DFT results

- AlInN6Sc4 (space group C2/m, #12): DFT (LDA) (remark: doubtful: it includes the strain energy of another functional's geometry) mixing energy relative to Sc2AlN3 and Sc2InN3 in the Immm structure 7.819 meV per atom